DFT results

At the r²SCAN+rVV10 level, Na2NbN2 [R-3m] shows a density of 3.67 g/cm³, a cohesive energy of 4.49 eV/atom and a states at Fermi level of 0.274 per eV per atom. According to r2SCAN meta-GGA, CaF2-type PtGa₂ has a density of 10.63 g/cm³, an energy above competing phases of -44 meV/atom, a cohesive energy of 4.42 eV/atom and a states at Fermi level of 0.36 per eV per atom. At the r²SCAN+rVV10 level, NiPtS2Cl2 [P2/m] shows a density of 5.40 g/cm³, an energy above competing phases of 213 meV/atom and a cohesive energy of 3.88 eV/atom. According to r2SCAN meta-GGA, Ru9Pd7As48 [R-3] has a density of 6.98 g/cm³, an energy above competing phases of 6 meV/atom, a cohesive energy of 3.80 eV/atom and a states at Fermi level of 0.19 per eV per atom. According to DFT (PBEsol), BaPd₅Sb₄ [I4̄] has a density of 8.25 g/cm³, an energy above competing phases of 112 meV/atom and a states at Fermi level of 0.40 per eV per atom. According to r2SCAN meta-GGA, Ba4In10Sn13 [I-43m] has a density of 6.02 g/cm³, an energy above competing phases of 19 meV/atom, a cohesive energy of 3.07 eV/atom and a states at Fermi level of 0.55 per eV per atom. Experiment gives BeO (hexagonal, P63mc) a cohesive energy of 6.07 eV per atom (atomization enthalpy at 298 K, thermochemical cycle). Experiment gives BeO (α, P63mc) a density of 3.01 g/cm³. At the r2SCAN meta-GGA level, BeO [P63mc] shows a density of 3.04 g/cm³, an energy above competing phases of -2960 meV/atom and a cohesive energy of 6.29 eV/atom. According to r2SCAN meta-GGA, LuGa2Al [Cmcm] has a density of 7.74 g/cm³, an energy above competing phases of 11 meV/atom, a cohesive energy of 3.86 eV/atom and a states at Fermi level of 0.26 per eV per atom. At the r2SCAN meta-GGA level, PrCdZnFeO₆ [P2₁] shows a density of 7.00 g/cm³. At the r2SCAN meta-GGA level, Na3IrB [P4/nmm] shows a density of 3.55 g/cm³, an energy above competing phases of 41 meV/atom, a cohesive energy of 3.47 eV/atom and a states at Fermi level of 0.29 per eV per atom. At the DFT (PBEsol) level, CdZr₄N₆ [C2/m] shows a density of 6.46 g/cm³ and an energy above competing phases of 73 meV/atom. At the r2SCAN meta-GGA level, Gd₄Ti₃O₁₂ [P1̄] shows a density of 7.31 g/cm³, an energy above competing phases of 32 meV/atom and a cohesive energy of 6.97 eV/atom. At the r²SCAN+U level, garnet-type Li₃Lu₃Mo₂O₁₂ shows a density of 7.08 g/cm³ and an energy above competing phases of 65 meV/atom. According to r²SCAN+U, BeTi3B6O16 [R3m] has a density of 3.73 g/cm³ and an energy above competing phases of 60 meV/atom. According to r2SCAN meta-GGA, HgCd2ZnSe4 [I-42m] has a density of 6.13 g/cm³, an energy above competing phases of 8 meV/atom and a cohesive energy of 2.43 eV/atom. At the r²SCAN+rVV10 level, LiAlSe2 [I-42d] shows a density of 3.48 g/cm³, an energy above competing phases of -92 meV/atom and a cohesive energy of 3.94 eV/atom. According to r2SCAN meta-GGA, ordered Na₀.₂Li₀.₈F [C2/m] has a density of 2.73 g/cm³, an energy above competing phases of 32 meV/atom and a cohesive energy of 4.27 eV/atom. At the r2SCAN meta-GGA level, Sr₂CaGa₈ [Immm] shows a density of 5.16 g/cm³, an energy above competing phases of 5 meV/atom, a cohesive energy of 3.12 eV/atom and a states at Fermi level of 0.31 per eV per atom. According to r2SCAN meta-GGA, LuAu₃Ga₂O₆ [P6₃/mcm] has a density of 10.57 g/cm³, an energy above competing phases of 72 meV/atom and a cohesive energy of 4.76 eV/atom. At the DFT (PBEsol) level, Ti₃O₄F [Cmcm] shows a density of 3.99 g/cm³, an energy above competing phases of 164 meV/atom and a states at Fermi level of 0.62 per eV per atom. According to r2SCAN meta-GGA, HgGe₂Si₂₀P₆H₆ [R3̄] has a density of 2.36 g/cm³, an energy above competing phases of 46 meV/atom and a cohesive energy of 3.90 eV/atom. At the DFT (PBEsol) level, KTlSc3Te6 [C2] shows a density of 5.36 g/cm³, an energy above competing phases of 24 meV/atom and a states at Fermi level of 0.21 per eV per atom. According to r2SCAN meta-GGA, ordered Hf₀.₅Ti₀.₅N [P4/mmm] has a density of 9.90 g/cm³, an energy above competing phases of 46 meV/atom, a cohesive energy of 7.04 eV/atom and a states at Fermi level of 0.40 per eV per atom. At the r2SCAN meta-GGA level, AgCdBeInTe₄ [I4̄] shows a density of 5.72 g/cm³, an energy above competing phases of 31 meV/atom and a cohesive energy of 2.82 eV/atom. At the r2SCAN meta-GGA level, B₆TeO₁₂ [R3̄] shows a density of 3.31 g/cm³, an energy above competing phases of 40 meV/atom and a cohesive energy of 6.03 eV/atom. According to r²SCAN+rVV10, Tl4In8Sn3Te19 [C2] has a density of 6.07 g/cm³, an energy above competing phases of 61 meV/atom and a cohesive energy of 2.94 eV/atom. At the DFT (PBEsol) level, Zr₄MoTc₇ [P3̄m1] shows a density of 9.44 g/cm³, an energy above competing phases of 16 meV/atom and a states at Fermi level of 1.08 per eV per atom. According to r2SCAN meta-GGA, Pd₃SnO₈ [P2₁/c] has a density of 7.21 g/cm³ and a cohesive energy of 3.97 eV/atom. At the r2SCAN meta-GGA level, SrBiHfO₄ [I4mm] shows a density of 8.32 g/cm³, an energy above competing phases of 269 meV/atom, a cohesive energy of 5.76 eV/atom and a states at Fermi level of 0.18 per eV per atom. At the r2SCAN meta-GGA level, VTc₆C [R3̄] shows a density of 10.25 g/cm³, an energy above competing phases of 154 meV/atom, a cohesive energy of 6.23 eV/atom and a states at Fermi level of 1.01 per eV per atom. According to r²SCAN+rVV10, Sc₃Al₃C₂O₅ [P6₃/mmc] has a density of 3.69 g/cm³, an energy above competing phases of 20 meV/atom and a cohesive energy of 6.71 eV/atom. At the r2SCAN meta-GGA level, Cs₃BaZrSbTe₃ [P2₁/c] shows a density of 4.12 g/cm³ and a cohesive energy of 3.36 eV/atom.